Calculated properties

V_O in a-InGaZnO4 (cooling rate 3 K/ps), 168-atom supercell, sample 3 by HISS + transition-state theory with r2SCAN prefactors (remark: a learned potential made the glass; not checked against measurements) -> log D (base 10, D in cm²/s) for the +2 charge state at 100 °C -21.8, log D (base 10, D in cm²/s) for the +2 charge state at 200 °C -17.3, log D (base 10, D in cm²/s) for the +2 charge state at 300 °C -14.4, log D (base 10, D in cm²/s) for the +2 charge state at 400 °C -12.4